{"formula": "SnSb4Te7", "sg": "P-3m1", "experiment": "formation enthalpy = -202.4 kJ/mol (298 K, EMF measurements)", "xc": "OFR2", "remark": "doubtful: it includes the strain energy of another functional's geometry", "formation energy [eV/atom]": -0.15}
{"formula": "CdZnSe2", "sg": "Pmc21", "xc": "hybrid DFT (HSE06)", "formation energy [eV/atom]": -0.81}
{"formula": "ScNiGe", "sg": "P63mc", "xc": "hybrid DFT (HSE06)", "remark": "doubtful: it includes the strain energy of another functional's geometry", "formation energy [eV/atom]": -0.82}
{"formula": "Ca3YLu2Co6", "sg": "Cmmm", "xc": "DFT (PBEsol)", "formation energy [eV/atom]": 0.17}
{"formula": "SrHg2Si2", "sg": "I4/mmm", "xc": "DFT (PBEsol)", "formation energy [eV/atom]": -0.15}
{"formula": "CaMg5Sb4", "sg": "P-3m1", "xc": "MS1", "formation energy [eV/atom]": -0.55}
{"formula": "AgScSnO4", "sg": "I-4", "xc": "DFT (r2SCAN)", "formation energy [eV/atom]": -1.89}
{"formula": "Ca3SbBr3", "sg": "Pm-3m", "xc": "r2SCAN+D3(BJ)", "formation energy [eV/atom]": -2.08}
{"formula": "Ga3AlPBi3", "sg": "Pmm2", "xc": "hybrid DFT (HSE06)", "formation energy [eV/atom]": -0.10}
{"formula": "W2GeSi", "sg": "Fm-3m", "xc": "SCAN+rVV10", "formation energy [eV/atom]": 0.34}
{"formula": "Ti3Ni2Zn3", "sg": "P-62m", "xc": "r2SCAN+rVV10", "formation energy [eV/atom]": -0.31}
{"formula": "BeGa2Te3Se", "sg": "P1", "xc": "DFT (LDA)", "remark": "doubtful: it includes the strain energy of another functional's geometry", "formation energy [eV/atom]": -0.35}
{"formula": "Mg2YZn3", "sg": "P4/mmm", "xc": "DFT (LDA)", "formation energy [eV/atom]": -0.20}
{"formula": "Ga3AlP2As2", "sg": "P3m1", "xc": "PET-MAD-S 1.6 (machine-learned potential)", "formation energy [eV/atom]": -0.51}
{"formula": "Ti2S2SeTe", "sg": "P3m1", "xc": "r2SCAN+D3(BJ)", "formation energy [eV/atom]": -1.31}
{"formula": "SrCu2SiS4", "sg": "I-42m", "xc": "PBEsol+D3(BJ)", "formation energy [eV/atom]": -1.10}